{"compound": "amorphous indium gallium zinc oxide with an atomic ratio of In:Ga:Zn = 1:4:1", "system": "O atom (bonded to 1 In and 2 Ga; 2.82 Å from the defect) at an O vacancy holding one H (charge -1; as H on metal; the missing O was bonded to 3 Ga; nearest metals Ga at 1.5 Å, Ga at 2.1 Å, Ga at 2.4 Å, Ga at 3.7 Å and Ga at 3.8 Å)", "method": "r2SCAN meta-GGA", "remark": "not checked against measurements; a learned potential made the glass; metals trap two of the electrons, and in HSE06 such forms are almost never as stable as charge +1; without the cell's charged background, about 0.2 eV higher per unit of positive charge; with the core hole its sign may differ", "initial-state O 1s binding-energy shift (relative to its element's mean in the defect-free film) [eV]": -0.62, "initial-state O 1s binding-energy shift (relative to the same atom without the defect) [eV]": -0.32}
{"compound": "elementary step HfF₄* → HfF₃* + F* at the Hf/N-terminated (100) surface of HfN", "method": "rev-vdW-DF2", "Hf-F distance in the transition state (breaking bond) [Å]": 3.81, "magnitude of the transition state's imaginary frequency (rigid slab) [cm-1]": 98, "net Bader charge on the adsorbate in the transition state [e]": -1.30, "zero-point correction to the forward barrier [eV]": -0.02}
{"compound": "reaction Al(CH3)2Cl* → Al(CH3)2* + Cl* on Al-terminated θ-CuAl2(001) precovered with 2.2 dmap per nm²", "system": "1.83 nm² cell, dmap: 1-dimethylamino-2-propoxide", "method": "RPBE//rev-vdW-DF2", "remark": "the surface itself rearranges; getting through the layer probably has a higher barrier", "activation barrier from the adsorbed reactant [eV]": 1.00, "energy of the transition state relative to the gas-phase reactant [eV]": 0.60}
{"compound": "thermal ALD of TiN on N/Ti-terminated TiN(100) from TiCpCl3, then NH3, then H2", "system": "doses: 10 Pa for 2 s then 100 Pa for 10 s then 100 Pa for 10 s, with 5 s purges", "method": "a mean-field microkinetic model on rev-vdW-DF2 (worse than guessing on published processes)", "remark": "this model missed its lab check; the model lacks some of a nitride's states, so a lack of growth may be false; the model has no sink for the precursor's carbon, so any that stays limits growth; self-limited growth", "net N growth per cycle (400 °C) [atoms/nm²]": 0.17, "net Ti growth per cycle (400 °C) [atoms/nm²]": 0.17}
{"compound": "C on Si's site near the interface of nitrided SiO2 on the polar faces of 4H-SiC", "system": "0.9 Å into the amorphous SiO2 from interface 2, the C face, (000-1), of 4H-SiC against nitrided SiO2, at a site bonded to 1 C + 3 O", "method": "HSE06 hybrid DFT", "remark": "one site in one model; includes a wider rearrangement of the stack; its depth differs with its charge; this method missed its lab check", "effective correlation energy U (charge 0) [eV]": 5.02, "effective correlation energy U (charge -1) [eV]": -2.01}
{"compound": "diamond cubic Si", "space_group": "Fd-3m", "system": "Au on Si's site next to Te on Si's site, charge 0, spin 1/2, about Cs symmetry, nucleus: Si with 4 Si at 2.34 to 2.36 Å, 5.77 Å from the atom with the most spin, mean of 2 alike", "method": "PBEsol on HSE06 geometries", "remark": "the isotropic part lacks core polarization", "isotropic ²⁹Si hyperfine coupling a [MHz]": -8.66, "axial ²⁹Si hyperfine coupling b (A∥ = a + 2b) [MHz]": -2.19}
{"compound": "monoclinic ZrO2", "space_group": "P21/c", "system": "Be on Zr's site, charge 0, atom: O with 1 O at 1.48 Å and 1 Zr at 2.15 Å, 1.9 Å from the defect", "method": "HSE06 ΔSCF on r2SCAN geometries", "remark": "such values missed their lab check; metastable, as the same atoms form a lower defect", "core-level O 1s binding-energy shift (relative to the same site in the perfect crystal) [eV]": 1.67, "core-level O 1s binding-energy shift (relative to the mean over O's sites in the perfect crystal) [eV]": 1.42}
{"compound": "ZrO₂, polar orthorhombic Pca21 structure, O sublattice 1.56% vacant with no charge compensation", "system": "(001) orientation, -2% equibiaxial strain, Zr₃₂O₆₃ simulation cell, homogeneous P reversal via Pbcm, O traversing the metal-ion planes", "method": "r2SCAN meta-GGA", "remark": "not checked against measurements", "switching barrier [meV per formula unit]": 119.2, "energy of the reversed state relative to the start, with the dopants left in place [meV per formula unit]": 0.1, "spontaneous polarization (half the charge switched along c) [μC/cm²]": 65.0}
{"compound": "the gas-phase protolysis HfI4 + (CH3)3CNH2 → Hf((CH3)3CNH)I3 + HI", "method": "ωB97M-V//ωB97X-D3(BJ)", "remark": "this method missed its lab check on activation energies", "activation enthalpy at 298 K (from separated reactants, singlet path) [kJ/mol]": 48.3}
{"compound": "a-SnO₂ with interstitial H", "system": "site-averaged, Fermi level at the conduction band minimum (n-type limit), ½H₂ reference", "method": "HISS", "remark": "a learned potential made the glass; not checked against measurements; some of its traps are shallow in r2SCAN, and may ionise in a larger cell", "formation energy (charge -1) [eV]": -0.06}
{"compound": "O dangling bond (backed by one Si) with added H near the interface of amorphous SiO2 on monolayer MoS2", "system": "0.5 angstroms inside the SiO₂ (amorphous) from interface 1", "method": "r2SCAN+rVV10", "remark": "one site in one model; includes a wider rearrangement of the stack; a lower structure may be missing; the same calculation in HSE06 missed its lab check", "binding energy (positive if bound) relative to a free H atom (charge 0 before and after) [eV]": 4.86, "binding energy (positive if bound) relative to a free H atom (Fermi level at the VBM of monolayer MoS2) [eV]": 4.06}
{"compound": "amorphous indium gallium zinc oxide with an atomic ratio of In:Ga:Zn = 1:1:4", "system": "Zn atom (bonded to 5 O; 3.52 Å from the defect) at an O vacancy with one H 4.2 Å away (charge -1; as H on metal; the missing O was bonded to 4 Zn; the metals nearest to the vacant site are Zn at 1.5 Å, Zn at 1.7 Å, In at 2.1 Å, Zn at 2.7 Å and Zn at 3.3 Å)", "method": "r2SCAN meta-GGA", "remark": "such values missed their lab check; a learned potential made the glass; it may ionize in a larger cell; metals trap two of the electrons, and in HSE06 such forms are almost never as stable as charge +1", "quadrupole coupling C_Q of ⁶⁷Zn [MHz]": -8.9, "field-gradient asymmetry η": 0.63}
{"compound": "diffusion of the pair of substitutional P and a vacancy on Ni sites along the Σ9 (221)[1-10] symmetric tilt grain boundary in CsCl-type NiAl", "method": "RPBE", "remark": "not checked against measurements; a path might leave an antisite behind; a lower path may exist", "migration barrier (along [11-4]) [eV]": 2.34, "migration barrier in the easiest direction minus the bulk's [eV]": 0.01, "migration barrier in the easiest direction minus the bulk's, plus the segregation energy [eV]": -1.60}
{"compound": "the aqueous conversion of [Co(C6H5N3)(OH)(H2O)4]²⁺ (octahedral, singlet, ligand bound by 1 ring N, protonated at ring N) to [Co(C6H4N3)(H2O)5]²⁺ (octahedral, quintet, ligand bound by 1 ring N)", "system": "balanced by liquid water; ligand, in any protonation state: benzotriazole", "method": "PBE0-D3(BJ)/SMD//B3LYP-D4 with no outer waters", "remark": "not checked against measurements", "standard Gibbs energy change at 25 °C [kJ/mol]": -37.9}
{"compound": "Hf1 O2", "space_group": "Pca2₁", "system": "La-on-Hf substitution next to a F-on-O substitution (La_{Hf}–F_{O}), charge -1, spin 1/2, on the O site with 3 Hf at a mean 2.10 Å, about C1 symmetry, nucleus: Hf with 6 O at 2.07 to 2.40 Å and 1 F at 2.15 Å, with the most spin", "method": "r2SCAN on HSE06 geometries", "remark": "hardly checked against measurements for such a metal; this charge is never the stable one; the electron may be partly the host's own; the orbital term is left out, and may be large; the isotropic part lacks core polarization", "isotropic ¹⁷⁷Hf hyperfine coupling a [MHz]": 4.39, "axial ¹⁷⁷Hf hyperfine coupling b (A∥ = a + 2b) [MHz]": 6.14}
{"compound": "cubic GaAs", "system": "Zn-on-Ga substitution next to antisite As on the Ga sublattice (Zn_{Ga}–As_{Ga}), charge -1, atom: As with 3 Ga at 2.42 to 2.43 Å and 1 Zn at 2.43 Å, 2.4 Å from the defect", "method": "r2SCAN ΔSCF", "remark": "such values missed their lab check; one k-point can split like atoms by about 0.3 eV", "core-level As 3d binding-energy shift (relative to the perfect crystal) [eV]": -0.48, "initial-state part of the As 3d shift (relative to the perfect crystal) [eV]": -0.51, "final-state (screening) part of the As 3d shift (relative to the perfect crystal) [eV]": 0.03}
{"compound": "an O vacancy near the interface of Al2SiO5 on GaN(0001)", "system": "4.8 Å into the amorphous Al2SiO5 from interface 2, the N face, (000-1), of GaN against Al2SiO5, at a site bonded to 3 Al", "method": "HSE06 hybrid DFT", "remark": "one site in one model", "net spin moment (charge state +2) [μB]": 0.00, "shortest distance across the vacancy, Al-Al (charge state +2) [Å]": 2.91}
{"compound": "amorphous ternary oxide containing indium and zinc in a mole ratio of 1 to 3", "system": "O atom (bonded to 4 Zn; 2.97 Å from the defect) at an O vacancy with one H 2.2 Å away (charge -1; as H on metal; the missing O was bonded to 1 In and 3 Zn; the metals nearest to the vacant site are Zn at 1.6 Å, In at 1.9 Å, Zn at 2.1 Å, Zn at 2.2 Å and Zn at 3.2 Å)", "method": "r2SCAN meta-GGA", "remark": "such values missed their lab check; a learned potential made the glass; the structure isn't a minimum in HSE06; it may ionize in a larger cell; metals trap two of the electrons, and in HSE06 such forms are almost never as stable as charge +1; the sign means little, as η is near 1", "quadrupole coupling C_Q of ¹⁷O [MHz]": 1.79, "field-gradient asymmetry η": 0.91}
{"compound": "the reaction H2O* + O* → 2 OH* on Al/Co-terminated CoAl(110) precovered with 6.6 AlCl per nm²", "system": "0.91 nm² cell", "method": "r2SCAN+rVV10//rev-vdW-DF2", "remark": "not checked against measurements; an adsorbed state may be short-lived; the slab's lower magnetic state isn't used", "reaction energy (each species adsorbed separately) [eV]": -0.47}
{"compound": "rhombohedral BaTiO₃", "system": "Zr-on-Ba substitution (Zr_{Ba}), μi = μi(pure element) for every species", "method": "rev-vdW-DF2 with HSE06 band edges", "remark": "not checked against measurements", "formation energy with Fermi level in mid gap [eV]": -0.65, "most stable charge with Fermi level in mid gap [e]": 2}
{"compound": "N diffusion along the Σ11 (113)[1-10] symmetric tilt grain boundary in fcc Ir", "method": "RPBE", "remark": "the same calculation in r2SCAN missed its lab check", "segregation energy from its most stable site in bulk Ir (negative if bound) [eV]": -0.43}
{"compound": "amorphous ternary oxide containing indium and gallium in a mole ratio of 3 to 1", "system": "In atom (bonded to 6 O; 3.97 Å from the defect) at an O vacancy (charge 0; the missing O was bonded to 2 In and 1 Ga; nearest metals In at 1.9 Å, In at 2.1 Å, Ga at 2.1 Å, In at 3.4 Å and In at 3.5 Å)", "method": "r2SCAN meta-GGA", "remark": "such values missed their lab check, which had only other elements; a learned potential made the glass; it may ionize in a larger cell", "quadrupole coupling C_Q of ¹¹⁵In [MHz]": 149, "field-gradient asymmetry η": 0.47}
{"compound": "aqueous reaction between SiF₂(NH₂)(N(SiH₃)₂) and H₂O₂ yielding SiF₂(NH₂)(OOH) plus SiH₃(NHSiH₃)", "system": "in pure water, 1 M undissociated molecules, continuum solvation only", "method": "r2SCAN-D4/SMD//B3LYP-D4", "remark": "checked against only a few measurements", "Gibbs energy of reaction at 25 °C [kJ/mol]": -17.9}
{"compound": "the reaction WO2Cl2(g) + 3 H2(g) → W(s) + 2 HCl(g) + 2 H2O(g)", "method": "r2SCAN+rVV10//rev-vdW-DF2", "remark": "this method missed its lab check, putting depositions too far uphill", "electronic reaction energy [eV]": 0.56, "reaction free energy with each gas at 1 bar (200 °C) [eV]": 0.78, "reaction free energy with each gas at 1 bar (300 °C) [eV]": 0.75, "reaction free energy with each gas at 1 bar (400 °C) [eV]": 0.72}